[r2SCAN, from the optical spectrum] PdTe (palladium monotelluride) (R3m, #160): free-carrier plasma energy = 3.75 eV
[r2SCAN, from the optical spectrum] Rh₃S₈ (R3̄, #148): free-carrier plasma energy = 2.14 eV
[r2SCAN, from the optical spectrum] CGa₂Ni₆ (Fm3̄m, #225): free-carrier plasma energy = 4.27 eV
[r2SCAN, from the optical spectrum] GeIr₄P (P4/mmm, #123): free-carrier plasma energy = 7.90 eV
[r2SCAN, from the optical spectrum] CsPd₂Si₂ (I4/mmm, #139): free-carrier plasma energy = 4.58 eV
[r2SCAN+rVV10, from the optical spectrum] AuNTi₂ MAX phase: free-carrier plasma energy = 2.99 eV
[r2SCAN, from the optical spectrum] SrCa3Pd (Aem2): free-carrier plasma energy = 2.07 eV
[PBEsol, from the optical spectrum] CaGaZn (P6̄m2, #187), wavelength: 574, thickness: 10: free-carrier plasma energy = 5.52 eV
[r2SCAN, from the optical spectrum] BaIn₂Pb₂ (I4/mmm, #139): free-carrier plasma energy = 4.19 eV
[r2SCAN, from the optical spectrum] CdLiZn (P3m1, #156): free-carrier plasma energy = 7.33 eV
[PBEsol, from the optical spectrum] CuLiSn (P6₃/mmc, #194), wavelength: 250, thickness: 10: free-carrier plasma energy = 6.47 eV
[r2SCAN, from the optical spectrum] CaPdIn4 (Cmcm): free-carrier plasma energy = 5.29 eV
[r2SCAN+rVV10, from the optical spectrum] InNa₂Pb (P4/mmm, #123): free-carrier plasma energy = 7.36 eV
[r2SCAN+rVV10, from the optical spectrum] BrTe₄Tl₂ (Cmmm, #65): free-carrier plasma energy = 6.75 eV
[r2SCAN, from the optical spectrum] Ca₂InPt₂ (C2/c, #15): free-carrier plasma energy = 2.84 eV
[r2SCAN, from the optical spectrum] ThSi2-type BaGe2 (I41/amd): free-carrier plasma energy = 2.76 eV
[PBE, from the optical spectrum] MgAuAl (F-43m), wavelength: 633, thickness: 10: free-carrier plasma energy = 7.53 eV
[r2SCAN, from the optical spectrum] Au₃Cs (P6̄2m, #189): free-carrier plasma energy = 6.05 eV
[r2SCAN+rVV10, from the optical spectrum] Cs4Te2Cl3 (P4/mmm): free-carrier plasma energy = 3.94 eV
[r2SCAN, from the optical spectrum] B₆CaCr₂ (Immm, #71): free-carrier plasma energy = 2.92 eV
[r2SCAN, from the optical spectrum] InLi₂Mg₂ (R3m, #160): free-carrier plasma energy = 5.61 eV
[r2SCAN, from the optical spectrum] CsCl-type CuY: free-carrier plasma energy = 5.35 eV
[r2SCAN+rVV10, from the optical spectrum] BaPtSb (P63/mmc): free-carrier plasma energy = 4.28 eV
[r2SCAN+rVV10, from the optical spectrum] Lu2BiO2 (I4/mmm): free-carrier plasma energy = 4.96 eV